{"compound": "barium bismuthate (010) [C2/m]/strontium cyanamide (11-20) [R-3m] stack", "method": "r2SCAN+rVV10", "work of separation [J/m²]": 0.92, "shortest distance across [Å]": 2.52, "interface dipole [eV]": 0.05}
{"compound": "interfacial N occupying an Ge-or-Si site in the CoSi2(001)/Si0.5Ge0.5(001) contact", "system": "2D concentration of 1.62×10¹⁴ atoms per cm²", "method": "HSE06 hybrid DFT", "remark": "another sort of site lies lower; the contact is strongly strained; an idealized interface; the same calculation in r2SCAN failed its lab check", "energy relative to the main interface site (in place of Ge, in the interior of Si0.5Ge0.5) [eV]": 2.82, "energy relative to the main interface site (in place of Si, in the third atomic layer of Si0.5Ge0.5) [eV]": 2.35, "energy relative to the main interface site (in place of Si, in the first atomic layer of CoSi2) [eV]": 0.00, "energy relative to the main interface site (in place of Si, in the interior of CoSi2) [eV]": 4.48}
{"compound": "iron diphosphide (101) [Pnnm]/InGaN2(100) [Pmc21] [wurtzite (11-20)] stack", "method": "r2SCAN+rVV10", "work of separation [J/m²]": 2.73, "shortest distance across [Å]": 1.76, "interface dipole [eV]": 1.18}
{"compound": "Ag(001) on Li2O(111) (antifluorite structure)", "method": "r2SCAN+rVV10", "remark": "this method failed a lab check: a work of adhesion's change between two substrates", "work of separation [J/m²]": 0.66, "work of adhesion (at most twice the metal's surface energy) [J/m²]": 0.66, "contact angle [degrees]": 119}
{"compound": "SRO(010) [Pnma]/Co2FeAl(100) [Fm-3m] stack", "method": "r2SCAN+rVV10", "work of separation [J/m²]": 4.47, "shortest distance across [Å]": 1.79, "contact potential [eV]": 0.89}
{"compound": "AgZn on α-Ga2O3(0001)", "method": "r2SCAN meta-GGA", "interface energy [J/m²]": 1.11}
{"compound": "ZrPt3/Cd2SeTe(001)", "method": "r2SCAN meta-GGA", "interface energy [J/m²]": 1.35}
{"compound": "dinickel silicide (001) [Pnma]/lanthanum nitride (100) [Fm-3m] stack", "method": "r2SCAN+rVV10", "shortest distance across [Å]": 1.77, "interface dipole [eV]": 2.17}